Y2NP in R-3m by PET-OMAD-S (machine-learned potential) => cell volume per atom 18 Å³/atom
GaAlP2 in P3m1, at 2 GPa by PET-OMat-S (machine-learned potential) => cell volume per atom 20 Å³/atom
HfMnO2S2 in Cmmm, at 16 GPa by PET-OMat-S (machine-learned potential) => cell volume per atom 14 Å³/atom
Sn<sub>4</sub>InCuAu<sub>2</sub> in Pmn2<sub>1</sub>, 1 GPa by PBEsol => cell volume per atom 23 Å³/atom